Simulation summary

DFT-r2SCAN run on monoclinic ZrO2, O-site vacancy, O site, CN = 4 (Zr), d_avg = 2.21 Å, M = 1 μB (q = +1), 0 μB (q = 0), metastable at q = +1 (remark: such values missed their lab check) finished: structural relaxation energy of the q = +1 state from the atomic positions of the q = 0 state = 0.83 eV, S (q = +1, from the q = 0 geometry) = 19, effective phonon frequency ħΩ for charge state +1 in the +1/0 configuration coordinate diagram = 34 meV, structural relaxation energy of the q = 0 state from the atomic positions of the q = +1 state = 0.81 eV, S (q = 0, from the q = +1 geometry) = 19, effective phonon frequency ħΩ for charge state 0 in the +1/0 configuration coordinate diagram = 35 meV
HISS run on 4H-SiC, substitutional Cd on the Si site, Si(h) site, total magnetization 2 μ_B (q = 0) and 1 μ_B (q = -1) (remark: such values missed their lab check) finished: structural relaxation energy of the q = 0 state from the atomic positions of the q = -1 state = 0.33 eV, S (q = 0, from the q = -1 geometry) = 6.7, effective phonon frequency ħΩ for charge state 0 in the 0/-1 configuration coordinate diagram = 41 meV, structural relaxation energy of the q = -1 state from the atomic positions of the q = 0 state = 0.41 eV, S (q = -1, from the q = 0 geometry) = 6.8, effective phonon frequency ħΩ for charge state -1 in the 0/-1 configuration coordinate diagram = 53 meV
DFT-r2SCAN run on diamond-cubic Ge in Fd-3m, Co on Ge's site, net spin 1 μB at charge 0 and 2 μB at charge -1 (remark: may be a broken-symmetry spin state; depends on the cell's size; such values missed their lab check) finished: structural relaxation energy of the q = 0 state from the atomic positions of the q = -1 state = 0.02 eV, S (q = 0, from the q = -1 geometry) = 2.7, effective phonon frequency ħΩ for charge state 0 in the 0/-1 configuration coordinate diagram = 9 meV, structural relaxation energy of the q = -1 state from the atomic positions of the q = 0 state = 0.03 eV, S (q = -1, from the q = 0 geometry) = 2.5, effective phonon frequency ħΩ for charge state -1 in the 0/-1 configuration coordinate diagram = 11 meV
DFT-r2SCAN run on monoclinic HfO2 in P21/c, Nb on Hf's site next to a vacancy of O, on the O site with 4 Hf neighbours at a mean 2.20 Å, net spin 1 μB at charge -2 and 2 μB at charge -3, in a metastable form at charge -3 (remark: one charge would lose its carrier to a band; such values missed their lab check) finished: structural relaxation energy of the q = -2 state from the atomic positions of the q = -3 state = 0.74 eV, S (q = -2, from the q = -3 geometry) = 21, effective phonon frequency ħΩ for charge state -2 in the -2/-3 configuration coordinate diagram = 26 meV, effective phonon frequency ħΩ for charge state -3 in the -2/-3 configuration coordinate diagram = 24 meV
HISS run on InGaZnO4 in P2/m, No. 10, substitutional Se on the O site, ordered cations, at the O site with nearest neighbours 1 Ga + 3 In (d_avg = 2.15 Å), spin moment 0 μB in the +4 charge state and 1 μB in the +3 charge state (remark: it has rearranged away from the named sites; one charge is never the lowest (negative U); an unsure charge correction; from an extrapolated curve; such values missed their lab check) finished: structural relaxation energy of the q = +3 state from the atomic positions of the q = +4 state = 1.74 eV, S (q = +3, from the q = +4 geometry) = 68
DFT-r2SCAN run on GaN, substitutional Ge on the N site, spin magnetic moments of 2 and 3 μB in charge states +3 and +2, respectively (remark: one charge is never the lowest (negative U); the same atoms are lower as another defect; the spin is unsure; a lower electronic state was found; one charge would lose its carrier to a band; from an extrapolated curve; such values missed their lab check) finished: structural relaxation energy of the q = +3 state from the atomic positions of the q = +2 state = 0.55 eV
DFT-HSE06 run on Si, interstitial Ge, spin magnetic moments of 0 and 1 μB in charge states +2 and +1, respectively (remark: one charge is never the lowest (negative U); such values missed their lab check) finished: structural relaxation energy of the q = +2 state from the atomic positions of the q = +1 state = 0.23 eV, S (q = +2, from the q = +1 geometry) = 17, effective phonon frequency ħΩ for charge state +2 in the +2/+1 configuration coordinate diagram = 14 meV, effective phonon frequency ħΩ for charge state +1 in the +2/+1 configuration coordinate diagram = 11 meV, PL FWHM (0 K, hole capture, initial charge +1) = 0.15 eV
HISS run on β-Si3N4, interstitial H neighboring substitutional C on the Si site, spin magnetic moments of 0 and 1 μB in charge states -1 and -2, respectively (remark: it has rearranged away from the named sites; one charge is never the lowest (negative U); from an extrapolated curve; such values missed their lab check) finished: structural relaxation energy of the q = -2 state from the atomic positions of the q = -1 state = 2.76 eV
HISS run on quartz (SiO2) in P3_221, No. 154, silicon–oxygen divacancy, spin magnetic moments of 1 and 0 μB in charge states -1 and -2, respectively (remark: it has rearranged away from the named sites; such values missed their lab check) finished: structural relaxation energy of the q = -1 state from the atomic positions of the q = -2 state = 1.43 eV, S (q = -1, from the q = -2 geometry) = 34, effective phonon frequency ħΩ for charge state -1 in the -1/-2 configuration coordinate diagram = 35 meV, structural relaxation energy of the q = -2 state from the atomic positions of the q = -1 state = 1.47 eV, S (q = -2, from the q = -1 geometry) = 34, effective phonon frequency ħΩ for charge state -2 in the -1/-2 configuration coordinate diagram = 37 meV
DFT-HSE06 run on alpha-Al2O3 in R-3c, interstitial H, net spin 0 μB at charge +1 and 1 μB at charge 0 (remark: one charge is never the lowest (negative U); such values missed their lab check) finished: structural relaxation energy of the q = +1 state from the atomic positions of the q = 0 state = 4.21 eV
HISS run on hexagonal La2O3 in P-3m1, No. 164, interstitial H, spin magnetic moments of 0 and 1 μB in charge states +1 and 0, respectively (remark: one charge is never the lowest (negative U); such values missed their lab check) finished: structural relaxation energy of the q = +1 state from the atomic positions of the q = 0 state = 1.09 eV, S (q = +1, from the q = 0 geometry) = 33, effective phonon frequency ħΩ for charge state +1 in the +1/0 configuration coordinate diagram = 28 meV, effective phonon frequency ħΩ for charge state 0 in the +1/0 configuration coordinate diagram = 27 meV
DFT-r2SCAN run on wurtzite AlN in P63mc, N on Al's site, net spin 1 μB at charge +1 and 0 μB at charge 0 (remark: such values missed their lab check) finished: structural relaxation energy of the q = +1 state from the atomic positions of the q = 0 state = 1.42 eV, structural relaxation energy of the q = 0 state from the atomic positions of the q = +1 state = 0.89 eV
DFT-HSE06 run on zinc-blende SiGe, substitutional Co on the Si site, chemically ordered alloy, total spin moment of 1 μ_B in the 0 charge state and 2 μ_B in the -1 charge state (remark: may be a broken-symmetry spin state; such values missed their lab check) finished: structural relaxation energy of the q = 0 state from the atomic positions of the q = -1 state = 0.06 eV, S (q = 0, from the q = -1 geometry) = 4.8, effective phonon frequency ħΩ for charge state 0 in the 0/-1 configuration coordinate diagram = 13 meV, structural relaxation energy of the q = -1 state from the atomic positions of the q = 0 state = 0.08 eV, S (q = -1, from the q = 0 geometry) = 6.0, effective phonon frequency ħΩ for charge state -1 in the 0/-1 configuration coordinate diagram = 14 meV
DFT-HSE06 run on HfZrO4 in Pc, No. 7, substitutional Mn on the Hf site, spin magnetic moments of 3 and 4 μB in charge states 0 and -1, respectively (remark: such values missed their lab check) finished: structural relaxation energy of the q = 0 state from the atomic positions of the q = -1 state = 1.30 eV, S (q = 0, from the q = -1 geometry) = 29, effective phonon frequency ħΩ for charge state 0 in the 0/-1 configuration coordinate diagram = 39 meV, structural relaxation energy of the q = -1 state from the atomic positions of the q = 0 state = 1.58 eV, S (q = -1, from the q = 0 geometry) = 42, effective phonon frequency ħΩ for charge state -1 in the 0/-1 configuration coordinate diagram = 33 meV
DD-r2SCAN run on monoclinic Ga2O3, interstitial H neighboring an O-site vacancy, O site, CN = 3 (Ga), d_avg = 1.91 Å, M = 1 μB (q = +2), 0 μB (q = +1), metastable at q = +2 (remark: one charge is never the lowest (negative U); the pair isn't bound at some charges; from an extrapolated curve; such values missed their lab check) finished: structural relaxation energy of the q = +2 state from the atomic positions of the q = +1 state = 1.17 eV, S (q = +2, from the q = +1 geometry) = 30